Computed values

Crystal	Space group	Functional	Result
NaAlSi₂O₆ jadeite	-	DFT (r2SCAN)	rms displacement of Si along the a axis at 298 K 0.056 Å; √⟨u_b²⟩ of Si at 298 K 0.058 Å; rms displacement of Si along c at 298 K 0.057 Å; rms displacement of O along the a axis at 298 K 0.072 Å; √⟨u_b²⟩ of O at 298 K 0.075 Å; rms displacement of O along c at 298 K 0.074 Å
orthorhombic MgScGaS₄	Pnma, no. 62	DFT (r2SCAN)	high-frequency relative permittivity 5.63; ε_ion 6.37; refractive index n 2.37; birefringence 0.192; normal-incidence reflectance below the band gap 0.166; clamped-ion polarisability 21.1 Å³ per formula unit